Simulation summary

According to r2SCAN, a (10-10)-oriented film of MgPdGa (film thickness ~8 Å, plane indexed on the ordered lattice) has a work function of 4.25 eV.